Computed values

compound, symmetry, method, remark, result
Au4Co9Eu, I4/mcm, PBE+U, -, net magnetic moment μ 0.61 μB/atom
CuMo3WTa, R3m, MACE-MPA-0 (machine-learned potential), -, E_f 0.21 eV per atom
TiNiPr2O6, Fm-3m, PBEsol, doubtful, total DOS at the Fermi energy 2.281 states/eV per atom; spin polarization around the Fermi energy 100 %
InAl2BN4, Pm, rSCAN, -, calculated minimum direct band gap 2.412 eV